{"formula": "α-quartz silica", "case": "O-Zr pair (O_i–Zr_Si), q = -2", "xc": "r²SCAN", "q_Bader(O) for one atom 0.6 Å from the defect center [e]": -1.50, "q_Bader(Si) for one atom 1.4 Å from the defect center [e]": 3.21, "q_Bader(O) for one atom 2.2 Å from the defect center [e]": -1.62, "q_Bader(O) for one atom 2.3 Å from the defect center [e]": -1.44, "q_Bader(O) for one atom 2.6 Å from the defect center [e]": -1.61, "q_Bader(O) for one atom 2.7 Å from the defect center [e]": -1.51}
{"formula": "hydroxylated monoclinic HfO2 (-111) facet with 2.3 terminal OH and 2.3 μ-OH groups per nm²", "case": "O atom (bonded to Mo) of intact adsorbed MoOCl4, θ = 0.76 nm⁻²", "xc": "r2SCAN on r2SCAN+rVV10 geometries", "remark": "partly dissociated, with a bond stretched by over 18%; a bond of the surface opens", "ground-state Bader charge of O [e]": -0.71}
{"formula": "clean α-Al2O3(0001)", "case": "surface O atom (bonded to 3 Al, and to Zr of the adsorbate; 0.1 Å below the adsorbate-free surface's top heavy atom; O-Al 1.82 to 2.02 Å, O-adsorbate Zr 2.14 Å; one of 2 alike) beside intact adsorbed ZrCl4, θ = 0.73 nm⁻²", "xc": "r2SCAN on r2SCAN+rVV10 geometries", "ground-state Bader charge of O [e]": -1.57, "Bader charge on core-ionised O, counting the hole's positive charge [e]": -0.94}